DFT results

## amorphous HfO<sub>2</sub> with 6.7 OH/nm², reaction C2H5* → C2H4 + H* at a full inhibitor layer of iodoethane (bound by EtI → C2H5* + I*; 1.7 per nm²), cell footprint 1.19 nm²
transition-state theory on ωB97M-V//r2SCAN+rVV10 results
remark: r2SCAN+rVV10 missed its lab check on layers' densities and losses; one patch of a glass that a learned potential made
Arrhenius E<sub>a</sub> of the forward reaction at 250 °C: 2.20 eV
log10(k<sub>f</sub>/s⁻¹) at 250 °C: -8.2
log10 k<sub>r</sub> (reverse reaction, k<sub>r</sub> in s⁻¹) at 250 °C: -0.4
Arrhenius activation energy of the gaseous product's desorption step, 250 °C: 0.40 eV
log10 of the rate coefficient for desorption of the gaseous product in s⁻¹ at 250 °C: 11.2

## amorphous Al<sub>2</sub>O<sub>3</sub> with 7.2 OH/nm², reaction C8H17S* + H* → OctSH at a full inhibitor layer of 1-octanethiol (bound by OctSH + OH* → C8H17S* + H2O; 4.5 per nm²), cell footprint 1.11 nm²
transition-state theory on ωB97M-V//r2SCAN+rVV10 results
remark: r2SCAN+rVV10 missed its lab check on layers' densities and losses; one patch of a glass that a learned potential made; the saddle may be that of another motion; the slab has a lower form
Arrhenius E<sub>a</sub> of the forward reaction at 250 °C: 1.13 eV
log10(k<sub>f</sub>/s⁻¹) at 250 °C: 2.8
log10 k<sub>r</sub> (reverse reaction, k<sub>r</sub> in s⁻¹) at 250 °C: 8.8

## NH<sub>2</sub>/NH-terminated amorphous Si<sub>3</sub>N<sub>4</sub> (4.3 NH<sub>2</sub>/nm², 4.3 NH/nm²), reaction C3H8Cl2NSi* + H* → C3H9Cl2NSi at a full inhibitor layer of trichloro(propyl)silane (bound by Si(nPr)Cl3 + H* → SiC3H7Cl2* + HCl; 2.6 per nm²), cell footprint 1.16 nm²
transition-state theory on optB88-vdW//r2SCAN+rVV10 results
remark: r2SCAN+rVV10 missed its lab check on layers' densities and losses; its edge-sharing tetrahedra may be unusually reactive; one patch of a glass that a learned potential made; the slab has a lower form
Arrhenius E<sub>a</sub> of the forward reaction at 250 °C: 2.66 eV
log10(k<sub>f</sub>/s⁻¹) at 250 °C: -12.2